First-principles data

Task: estimate the PET-OMat-S+D3(BJ) (machine-learned potential) result for a neutral Al vacancy (site 1 of 2) in Ga3AlN4 [Cm] (32-atom cell, from the pure elements).
Answer: E_f 9.38 eV

Task: estimate the DFT-r2SCAN result for VNbBi₂O₈ [I-4m2].
Answer: calculated direct band gap 3.027 eV

Task: estimate the DFT-PBEsol result for the (100) surface plane of lithium aluminum bromide (LiAlBr₄) [Cmmm] (film 8.4 angstroms in thickness).
Answer: electron affinity (EA) 4.71 eV

Q: What does DFT-r2SCAN give for NbTa₃C₄ [Pm-3m]?
A: The bulk modulus B is 333 GPa.

Q: What does DFT-PBE give for the (11-20) surface plane of SnSi₂Ge₃ [P3m1] (6.1 Å film with H-terminated surfaces)?
A: The electron affinity (EA) is 3.22 eV.

Q: What does DFT-r2SCAN give for the (001) surface plane of calcium acetylide (CaC₂) [I4/mmm] (film 15.8 angstroms in thickness)?
A: The specific surface energy is 0.71 J/m2.

Task: estimate the DFT-PBE result for Ga2Al3P5 [Cm].
Answer: calculated maximum gap around the Fermi energy 1.639 eV and calculated E_gap (HOMO-LUMO) 1.639 eV

Q: What does PW91 give for Ni₂MgO₃ [P-3m1]?
A: The total magnetic moment per atom is 0.67 μ_B/atom.

Task: estimate the DFT-PBEsol result for a (100)-oriented slab of InPd₃ (film thickness ca. 8 Å, Miller indices {110} in the underlying tetragonal lattice, Ta substitution at the outermost In positions).
Answer: nearest-neighbor distance averaged over all atoms 2.652 angstrom, z_max − z_min of the atomic positions 6.211 angstrom and nearest-neighbour separation between a substitutional atom and the host film 2.556 angstrom

Q: What does MEAM (force field) give for Fe₂Cr [Fmmm] (remark: not the ground state)?
A: The lowest optical phonon frequency at Γ (imaginary shown as negative) is 99.74 1/cm.

Q: What does DFT-PBE give for the (100) surface plane of MoGeSi [I4mm] (film 4.9 angstroms in thickness)?
A: The E_vac − EF is 4.81 eV.

Q: What does HSE06@PBE give for the (11-20) surface of Na2ClBr [R-3m] (15.9 Å film)?
A: The ionization potential is 6.92 eV.